At the r2SCAN meta-GGA level, tetragonal BeSiS3 in P4_2/mcm shows a bulk modulus B0 of 56 GPa.
At the r2SCAN meta-GGA level, CsZn2SnP3 in P42/mmc shows a bulk modulus B0 of 54 GPa.
At the r2SCAN+rVV10 level, Sr9O7 in P-3m1 shows a bulk modulus B0 of 61 GPa.
According to r2SCAN meta-GGA, monoclinic Cs2Bi2V2WO12 in C2/c has a bulk modulus B0 of 34 GPa.
At the r2SCAN meta-GGA level, Be2Ga3BO8 in R3 shows a bulk modulus B0 of 173 GPa.
At the r2SCAN meta-GGA level, orthorhombic Cs2SmReN4 in Pmn2_1 shows a bulk modulus B0 of 54 GPa.
According to r2SCAN meta-GGA, Ag2Cr3Hf4Si3O24 in Pnc2 has a bulk modulus B0 of 67 GPa.
According to r2SCAN meta-GGA, monoclinic SrFe2O4 in P2_1 has a bulk modulus B0 of 63 GPa.
At the r2SCAN meta-GGA level, orthorhombic LaNi5Ge2 in Immm shows a bulk modulus B0 of 143 GPa.
When Fe3Al2Si3O12 (Ia-3d) is measured, the bulk modulus is 168 GPa (almandite, garnet, 298 K, isothermal, pressure derivative fixed at 5.45, X-ray compression). At the r2SCAN+U level, Fe3Al2Si3O12 in Ia-3d shows a bulk modulus B0 of 180 GPa.
At the r2SCAN meta-GGA level, tetragonal Ba3Sc2F12 in P4/mbm shows a bulk modulus B0 of 67 GPa.
At the r2SCAN+rVV10 level, BaPdP2O7 in C2/c shows a bulk modulus B0 of 36 GPa.